Computed values

Compound & Symmetry & Theory & Remark & Bulk over shear modulus & Longitudinal sound speed [km/s] & Transverse sound speed [km/s] & Mean sound speed [km/s] & Debye temperature [K] & Minimum lattice thermal conductivity [W/(m K)] \\
\hline
Nb$_{4}$CoNi & P4/mcc, #124 & r2SCAN & metallic, and in good metals electrons carry most of the heat & 3.41 & 5.72 & 2.63 & 2.96 & 353 & 0.98 \\